Computed values

monoclinic Ga₂SiI₈ (space group C2/m) by HSE → calculated E_g^dir 2.61 eV
orthorhombic AgAu₂InSb₂ (space group Cmcm) by r2SCAN+rVV10 → formation energy per atom -0.03 eV atom⁻¹
tetragonal Al₂SiTe (100) (space group I4̄2d) by r²SCAN → surface energy 0.80 J m-2
triclinic La₅Te₇ (1̄12) (space group P1̄) by r2SCAN+rVV10 → surface energy 0.47 J m-2